Computed values

## monoclinic hafnium zirconate (HfZrO4) (Pc), F-H pair (F(O)–H(i)), polar ortho. phase, Hf and Zr (001) planes stacked alternately, O site of coordination number 3, net charge -2, C1 defect symmetry
RPBE at r²SCAN's lattice results
length of the shortest H–Zr bond at the defect center in a supercell of 96 lattice sites with single-k-point sampling: 1.912 Å
F-Hf bond distance at the defect in the 96-site cell with one k-point: 2.196 Å

## aqueous cleavage of the B-O bond of B(OH)2-OH by H2O2 (keeping its O-O bond), extra explicit waters: 3, etchant: 1 M, mechanism: associative
r²SCAN-D4/SMD//B3LYP-D4 results
remark: this method missed its lab check; the change with temperature is unreliable
log10 of the per-bond transition state theory rate in s⁻¹ at 80 °C in 1 M etchant: 4.4

## the reaction Ti(CH3CH(CH3)O)N* → Ti(CH3CH(CH3)O)* + N* on N/Ti-terminated TiN(100)
RPBE//rev-vdW-DF2 results
remark: this method puts whole depositions too far uphill
reaction energy relative to isolated adsorbed species, without coadsorbate interactions: 3.03 eV

## the gas-phase dissociative electron attachment e⁻ + IrO2F → IrOF + O⁻
r²SCAN-D4//ωB97X-D3(BJ) results
remark: not checked against measurements
thermochemical reaction threshold ΔE(0 K): 3.28 eV

## surface reaction SiIOCH(CH3)2_ads → CH3CH(CH3)O_ads + SiI_ads on C54 TiSi2(111), Si termination
harmonic transition-state theory on rev-vdW-DF2 results
remark: this method missed its lab check on barriers
log10(kf/s⁻¹) at 200 °C: 5.3
log10(kf/s⁻¹) at 300 °C: 6.4
log10(kf/s⁻¹) at 400 °C: 7.2
log₁₀(k_−1/s⁻¹), reverse step, per site with θ = 1 for each reacting adsorbate, T = 300 °C: 8.0

## gas-phase dissociative ionization e⁻ + ScMe2(OH) → ScMe(OH) + CH3⁺ + 2 e⁻
PBE0-D3(BJ)//ωB97X-D3(BJ) results
remark: not checked against measurements
thermochemical reaction threshold ΔE(0 K): 12.81 eV

## CH3* on Al-terminated θ-CuAl2(001) with 10.9 O* per nm² already present, supercell area of 1.46 nm²
rev-vdW-DF2 results
remark: this method missed its lab check on clean surfaces; the surface itself rearranges; an adsorbed state may be short-lived; the layer has a lower arrangement that the search missed; may include a further rebuilding of the surface
Ead (negative = bound): -2.75 eV
change in adsorption energy relative to the clean surface (positive = weaker binding): -0.48 eV

## wolfram (W), Mn at a substitutional site (Mn(W))
DFT (r2SCAN) results
remark: the same calculation in PBEsol missed its lab check
trace of the relaxation volume tensor: -2.2 Å3
biaxial strain coefficient of the formation energy, (110) plane, tensile strain positive: 52 meV/%
strain derivative of the defect formation energy under uniaxial tension along [100]: 21 meV/%

## the reaction Mo((CH3)3CN)2(N(CH3)2)(NH)* → Mo((CH3)3CN)2(HN(CH3)2)N* on Mo/N-terminated β-Mo2N(001)
harmonic transition-state theory on rev-vdW-DF2 results
remark: this method missed its lab check on barriers; the program warned about an electronic state; a much lower path may exist
log10(kf/s⁻¹) at 200 °C: -7.9
log10(kf/s⁻¹) at 300 °C: -4.1
log10(kf/s⁻¹) at 400 °C: -1.4
log10 of the reverse rate constant in s⁻¹ at 300 °C: 7.2

## SiOCH, modeled as methylated amorphous SiO2 with 2.8 Si-CH3 and 1.4 OH per nm², reaction Mo(cht)(CO)3 → Mo(cht)(CO)2* + CO (Mo(cht)(CO)3 = tricarbonyl(cycloheptatriene)molybdenum), in-plane cell area 1.45 nm², pressure of the gas 10 Pa
transition-state theory on HSE06-D3(BJ)//r²SCAN+rVV10 results
remark: r2SCAN+rVV10 missed its lab check on sticking probabilities; one patch of a glass that a learned potential made; the slab may have a lower form; with estimated vibrations
log10 of the site-normalized net reaction rate in s⁻¹ at 150 °C, with competing channels neglected: -12.7
log10 of the site-normalized net reaction rate in s⁻¹ at 250 °C, with competing channels neglected: -10.6
log10 of the site-normalized net reaction rate in s⁻¹ at 350 °C, with competing channels neglected: -9.1
log10 of the site-normalized net reaction rate in s⁻¹ at 450 °C, with competing channels neglected: -8.0

## fluorine substituting for oxygen in amorphous indium gallium oxide with In:Ga = 2:1, O site, originally CN = 3 with r(O–Ga) = 1.86, 1.94 Å and r(O–In) = 2.26 Å, EC − EF = 0, w.r.t. ½F2 and ½O2
DD-PBE0 results
remark: a learned potential made the glass; not checked against measurements; one site in one model
formation energy at charge +1: -0.60 eV

## Ir(111)-(2×2) with 0.25 ML of O in fcc sites, surface O atom (bonded to Ir, and to C and Ga of the adsorbate; 1.0 Å above the adsorbate-free surface's top heavy atom) beside reacted GaEt3 (split into C2H5Ga (on Ir and O), C2H5 (on O) and C2H5 (on Ir)), surface coverage 0.98 nm⁻²
RPBE ΔSCF on r²SCAN+rVV10 geometries results
remark: its lab check passed, but had no case like this; other products may be lower
BE(O 1s) relative to the Fermi edge with single-line experimental calibration: 530.64 eV

## a-In–Ga–Zn–O with cation ratio In:Ga:Zn = 5:1:6, 30 In atoms, sample 4, generated by quenching, no defect introduced
HSE06 on r²SCAN geometries results
remark: such values missed their lab check, which had only other elements; a learned potential made the glass
absolute indium-115 quadrupolar coupling C_Q averaged over all indium atoms: 193 MHz
mean indium-115 quadrupolar coupling magnitude C_Q for the 3 atoms with 4 oxygen nearest neighbours: 213 MHz
mean indium-115 quadrupolar coupling magnitude C_Q for the 12 atoms with 5 oxygen nearest neighbours: 194 MHz
mean indium-115 quadrupolar coupling magnitude C_Q for the 15 atoms with 6 oxygen nearest neighbours: 189 MHz

## aqueous-phase deprotonation step [Zn(C4H4O6)(H2O)5] → [Zn(C4H4O6)(OH)(H2O)3]⁻ + H2O + H⁺, ligand, in any protonation state: L-tartrate
LC-ωPBE-D3(BJ)/SMD//B3LYP-D4 with no outer waters and a literature proton hydration energy results
remark: the same calculation in ωB97M-V/SMD missed its lab check; the method's mean absolute error on like measurements is 4.1 log units
acid ionization constant (pK_a) at 25 °C: 11.6

## amorphous InGaZnO4 (cooled at 270 K/ps), H atom (neighbours Zn at 1.71 Å (which has 3 O), In at 1.94 Å (5 O); nearest O at 2.67 and 2.74 Å) at interstitial H (charge -1; as H on metal; nearest metals Zn at 1.7 Å, In at 1.9 Å, Ga at 2.9 Å, In at 3.1 Å and Ga at 3.5 Å)
HSE06 on r²SCAN geometries results
remark: such values missed their lab check, which had only other elements; a learned potential made the glass; usually not the lowest form at this charge; includes a lasting rearrangement of the glass
NQCC C_Q for ²H: 0.051 MHz
EFG asymmetry parameter η: 0.47

## non-crystalline In-Zn oxide of metal composition In:Zn = 1:3, O atom (bonded to 2 In and 2 Zn; 3.88 Å from the defect) at an O vacancy (charge +2; the missing O was bonded to 2 In and 2 Zn; nearest metals In at 2.2 Å, Zn at 2.5 Å, Zn at 2.5 Å, In at 2.7 Å and In at 3.2 Å)
DFT (r2SCAN) results
remark: not checked against measurements; a learned potential made the glass; without the cell's charged background, about 0.2 eV higher per unit of positive charge; with the core hole its sign may differ
initial-state ΔBE(O 1s) vs. the O mean in the defect-free film: 0.30 eV
O 1s binding energy shift without final-state effects, relative to the same atom in the absence of the defect: -0.04 eV

## amorphous Ga2O3 (a-Ga2O3), O atom (bonded to 3 Ga; 3.73 Å from the defect) at interstitial H (charge +1; as a hydroxyl; nearest metals Ga at 2.4 Å, Ga at 2.4 Å, Ga at 2.7 Å, Ga at 2.7 Å and Ga at 2.7 Å)
HSE06 on r²SCAN geometries results
remark: such values missed their lab check; a learned potential made the glass
nuclear quadrupole coupling constant C_Q of ¹⁷O: 5.40 MHz

## wurtzite Al0.67Sc0.33N with In on 16.7% of the cation sites, stress-free, one quasi-random Al24Sc16In8N48 cell
DFT (PBEsol) results
remark: not checked against measurements
unit-cell edge length a: 3.328 Å
c lattice parameter: 5.131 Å

## otherwise clean GaAs(111)A-2×2, reaction CH3* → CH3(g) (desorption of a radical) at a surface Ga atom, nothing adsorbed on one neighboring As, simulation cell of 1.66 nm²
r²SCAN+rVV10 results
length of the Ga-C bond before it breaks: 1.98 Å

## monoclinic (P21/c) HfO2 with Ga on 12.5% of the cation sites and Nb on 12.5% of the cation sites, stress-free, one quasi-random Hf24Ga4Nb4O64 cell
r²SCAN+rVV10 results
effective coordination number of gallium: 5.3
average length of bonds to Ga: 1.990 Å
effective coordination number of hafnium: 6.6
average length of bonds to Hf: 2.115 Å
effective coordination number of niobium: 6.3
average length of bonds to Nb: 2.027 Å

## otherwise H-covered Si(001)-2×1 with rebonded SB steps, reaction CH3* + H* → CH4(g) (recombinative desorption) at two neighbouring rebonded atoms at a step's foot (Ge-CH3 and Ge-H), 4.73 nm² cell
HSE06-D3(BJ)//r²SCAN+rVV10 with a ωB97M-V cluster correction results
remark: r2SCAN+rVV10 missed its lab check on barriers; a state with two lone dangling bonds may have a lower, spin-polarized form
forward reaction barrier, Ea,fwd: 2.83 eV

## the gas-phase silylation RhCl(CO)2 + SiH2Cl2 → Rh(SiHCl2)(CO)2 + HCl
ωB97M-V//ωB97X-D3(BJ) results
Eckart transmission coefficient for the highest-energy transition state at 100 °C: 1
Eckart transmission coefficient for the highest-energy transition state at 200 °C: 1
Eckart transmission coefficient for the highest-energy transition state at 300 °C: 1
Eckart transmission coefficient for the highest-energy transition state at 400 °C: 1

## 5-fold site on the ScF3(100) surface, reaction Sc* + 3 F* + H(Me2amd)(g) → Sc vacancy + ScF2(Me2amd)(g) + HF(g) (Me2amd = N,N'-dimethylacetamidinate) at a top Sc atom (originally bonded to 5 F), 1.62 nm² supercell
ωB97M-V//r²SCAN+rVV10 results
remark: r2SCAN+rVV10 missed its lab check on which materials etch; the vacancy's form may be peculiar to r2SCAN+rVV10
overall reaction energy per removed atom: 5.34 eV

## β-Si3N4 (P63/m), B on N's site, 2c (on the threefold axis) N site, neutral, B relaxed off the site, 1e20 defects/cm³
r²SCAN + T-matrix and Boltzmann transport results
remark: this method missed its lab check; this method makes the pure crystal's conductivity far too high
avg. phonon-defect scattering rate (ΔIFC only, f = 2 THz): 0.36 ns⁻¹
avg. phonon-defect scattering rate (ΔIFC only, f = 3 THz): 5.0 ns⁻¹
avg. phonon-defect scattering rate (ΔIFC only, f = 4 THz): 5.2 ns⁻¹
avg. phonon-defect scattering rate (ΔIFC only, f = 6 THz): 110 ns⁻¹
avg. phonon-defect scattering rate (ΔIFC only, f = 8 THz): 100 ns⁻¹
avg. phonon-defect scattering rate (ΔIFC only, f = 12 THz): 91 ns⁻¹